[r2SCAN+U] RbBaNiF7 [Cc]: ρ_calc = 4.45 g cm⁻³, decomposition energy (negative if stable) = 88 meV atom⁻¹
[r2SCAN meta-GGA] LuRhPd2 [P4/mmm], H in an interstitial position: binding energy of an extra hydrogen atom to the host lattice = 0.51 eV, partial atomic volume of a single added H atom = 2.1 Å^3, Δμ_tot of the cell upon incorporation of a single H atom = 0.00 μB